Computed values

Compound  System  Theory  Remark  Result
Mo(CO)6 on chlorinated monoclinic HfO2(-111) with 2.3 terminal and 6.9 bridging Cl per nm²  undissociated, 0.76 molecules/nm²  RPA+rSE@PBEsol//r2SCAN+rVV10  not checked against measurements  E<sub>ad</sub> (negative values indicate attraction to the surface) -0.48 eV
hydroxylated β-Ga2O3(010), with 5.8 terminal OH and 5.8 bridging OH per nm²  reaction O-H* + ZrCp(NMe2)3 → O-Zr(C5H5)(NMe2)2* + HNMe2 (first ligand exchange), 1.37 nm² cell  ωB97M-V//r2SCAN+rVV10  not checked against measurements  adsorption energy of the reactant before it reacts (negative values mean binding) -1.27 eV; energy of reaction between isolated reactants and isolated products -1.53 eV; energy of reaction from isolated reactants to isolated products, at the best site identified -2.25 eV; E(adsorbed products) − E(separated reactants), before desorption -1.77 eV; desorption energy of the gas-phase product 0.24 eV
Co interstitial in a-ZnSnO<sub>3</sub>  charge q = +2, E<sub>F</sub> − E<sub>VBM</sub> = E<sub>g</sub>/2, mean of the per-cell minimum-energy sites  DD-PBE0 on r2SCAN geometries  not checked against measurements; a learned potential made the glass; charge or spin leaves the guest in some cells; an electronic state is unsure; this method may prefer other sites  solution energy relative to a free Co atom -6.11 eV
a Si dangling bond (backed by two Si and one O) near the interface of Al-doped HfO2/SiO2 on Si(001)  0.4 Å into the Si from interface 4, the lower (001) face of Si against SiO2, total charge 0, reaction: Si• + H2 → Si-H + H  HSE06 + transition-state theory with a kT/h prefactor  one path at one site in one model; the released atom ends up bonded, not free; an end point may not be fully relaxed; the path dips below its start; the reactants have a lower arrangement; this method missed its lab check  log10 of the ZPE-corrected forward rate constant in s⁻¹ at 125 °C 5.0; log10 of the ZPE-corrected forward rate constant in s⁻¹ at 400 °C 8.4
hydrogenated a-SiC containing 42 atom % H (Si<sub>40</sub>C<sub>44</sub>H<sub>60</sub> supercell)  reaction Si-CH3 + CH3OH → Si-OCH3 + CH4 of one molecule with one Si-CH3 bond, one representative site: d(Si–C) = 1.88 Å, attacked Si neighbors 4 C, leaving C neighbors 3 H + 1 Si, ∠Si–C–X = 106°, 108°, 120° from this bond  r2SCAN+rVV10  this method missed its lab check on reaction energies; the glass is a bond-switching model  overall reaction energy from the separated molecule and glass to the reacted glass and gaseous by-product (negative if exothermic) -1.33 eV
entrance-channel complex for gas-phase formation of WO(SiHClF)F<sub>3</sub> from WOF<sub>4</sub> and SiHCl by insertion  spin singlet  PW6B95-D3(BJ)//ωB97X-D3(BJ)  not checked against measurements  enthalpy change from the free reactants at 298 K -69.1 kJ mol⁻¹
the reaction C2H4* → CH2CH* + H* on Al/Cu-terminated θ-CuAl2(101)  -  rev-vdW-DF2  not checked against measurements  surface reaction energy ΔE, each adsorbate in its own cell -0.04 eV
wurtzite aluminum nitride  Hf<sub>Al</sub>-N<sub>i</sub>, charge +1, spin 1/2, about C1 symmetry, nucleus: Al with 4 N at 1.86 to 1.89 Å, 5.21 Å from the atom with the most spin  DD-PBE0 on HSE06 geometries  -  aluminum-27 nuclear quadrupole coupling eQV_zz/h 2.37 MHz; Voronoi spin population of the atom 0.003 electrons
gas-phase ligand exchange Ti(CH3)2Cp2 + Zn(C2H5)2 → Ti(C2H5)(CH3)Cp2 + Zn(C2H5)(CH3)  -  ωB97X-D3(BJ)  -  reacting Ti-C bond length in reactant 1 2.14 Å; first-reactant Mayer bond order for the Ti–C bond that undergoes reaction 1.11; q(Ti) (Hirshfeld, reactant 1) 0.34 e; length of the reacting Zn–C bond in the second reactant 1.96 Å; second-reactant Mayer bond order for the Zn–C bond that undergoes reaction 0.97; Hirshfeld charge at the Zn center of the second reactant 0.48 e
NH<sub>2</sub>/NH-terminated β-Si<sub>3</sub>N<sub>4</sub>(0001) (6.0 NH<sub>2</sub>/nm², 6.0 NH/nm²)  etch step (*N)2(*NH)Si(OCH3) + HCl(g) → (*N)2(*NH)SiCl + CH3OH(g) (HCl replacing OCH3), in-plane cell area of 1.50 nm²  HSE06-D3(BJ)//r2SCAN+rVV10 with a CCSD(T) cluster correction  not checked against measurements; a proton is already shared or passed in the adsorbed state  ΔE<sub>ads</sub> prior to reaction (< 0 when bound) -0.94 eV
lone rhenium atom on a free-standing one-layer 1H-MoSe<sub>2</sub> membrane with one vacant Se column (two Se atoms missing)  initial adsorption site, periodic layer of 79 atoms per supercell  HSE06+rVV10 on r2SCAN+rVV10 geometries  -  ε<sub>HOMO</sub> relative to E<sub>vac</sub> on the atom's side -5.12 eV; E<sub>LUMO</sub> vs. vacuum level on the side with the atom -4.48 eV
interstitial O near the interface of amorphous ZrO2 on amorphous Al2O3  5.3 Å into the amorphous ZrO2 from interface 1, bonded to 1 O + 2 Zr at charge +2, bonded to 3 Zr at charge -2  DFT-r2SCAN  one site in one model; shallow levels aren't counted; the defect moves or rebonds away from this site; its depth differs with its charge  most stable defect charge state with the Fermi energy at the amorphous ZrO<sub>2</sub> valence-band edge 2 e; thermodynamically stable charge state for E<sub>F</sub> at the a-ZrO<sub>2</sub> CBM -2 e
aqueous Sc-O scission with OH⁻ as the etching species (Sc(OH)F(H<sub>2</sub>O)-OSc(OH)<sub>2</sub>(H<sub>2</sub>O) cluster for Sc<sub>2</sub>O<sub>3</sub>)  3 more waters included explicitly, 1 mol dm⁻³ etchant, proceeds by hydrolysis  ωB97M-V/C-PCM//B3LYP-D4  this method missed its lab check; includes the metal's uptake of water; the metal may hold too few waters; forms with a further bridge, which can be much lower, were left out  Gibbs energy of activation Δ‡G from separated reactants (scandium–oxygen bond cleavage, T = 25 °C) -98.2 kJ mol⁻¹; ΔG(separated reactants → product complex) at 25 °C -111.2 kJ mol⁻¹
gas-phase ion-pair formation e⁻ + Sc(NEtMe)2(OH) → Sc(NEtMe)(OH)⁻ (rearranged) + NEtMe⁺ (rearranged) + e⁻  -  r2SCAN-D4//ωB97X-D3(BJ)  not checked against measurements  thermochemical reaction threshold ΔE(0 K) 8.38 eV
Zn<sub>2</sub>SnO<sub>4</sub> (P<sub>4122</sub>) with 3.12% of the Zn atoms replaced by Sb (7.7×10²⁰ cm⁻³)  periodically repeated neutral dopants, site with 4 O neighbors and point symmetry 2, r2SCAN lattice constants of the pristine host, no SOC  LAK on r2SCAN geometries  the same calculation in HSE06 missed its lab check; the Fermi level is uncertain  Fermi level position with respect to the valence band edge (E<sub>F</sub> − E<sub>v</sub>) 3.320 eV; blue shift of the absorption edge 1.050 eV
additional O atom in a-Ta<sub>39</sub>Al<sub>14</sub>N<sub>47</sub>  in one cell, at the highest saddle of the easiest endless path, with nearby atoms Al 1.90, Al 1.94, Ta 1.99 Å away  DFT-r2SCAN  a learned potential made the glass; no mode is imaginary here, as the unstable one also moves the host  ν<sub>min</sub> of the three O modes (host fixed) 231 cm⁻¹; O vibrational frequency (host atoms fixed, middle of three modes) 525 cm⁻¹; O vibrational frequency (frozen host, highest of three modes) 596 cm⁻¹